With GGA-PBEsol, we obtain for Na2LiBi3S6 [C2/m] (remark: doubtful: it includes the strain energy of another functional's geometry) an energy of mixing from NaBiS2 and LiBiS2 in the R-3m structure of 7.334 meV/atom.